TiTaAlC (P-3m1), (10-10) surface, 8.0 Å film; DFT-PBE; γ_surf: 2.7 J/m2